Calculated properties

IrRhCoCu in P3m1 by HSE06 => calculated energy gap 0.0 eV
Re₂STe₃ in P1̄, isolated sheet, 1 layer by mTASK => calculated energy gap 1.2 eV
SrSnTeO6 in P312, (11-20) surface, 5.3 Å film by HSE06 => calculated energy gap 3.7 eV
SnNi₂Y₂, film with its surfaces parallel to the (010) planes, about 11 Å thick, with Pd for the outermost Ni by PBEsol => calculated energy gap 0.0 eV